Task: estimate the r2SCAN result for trigonal As6Co3NaNiSiZr6 [No. 156].
Answer: magnetic moment 0.0 Bohr magnetons per atom

Task: estimate the r2SCAN result for trigonal ClFO4ThY2 [No. 164].
Answer: mass per unit volume 6.05 g/cc, E_hull (compound itself excluded from the hull) 60 meV atom⁻¹ and atomization energy per atom 6.97 eV atom⁻¹

Q: What does HSE06 give for KOH [P21/c]?
A: The calculated E_gap is 5.6 eV.

Task: estimate the r2SCAN result for orthorhombic Fe3NiP3 [No. 62].
Answer: magnetic moment 0.0 Bohr magnetons per atom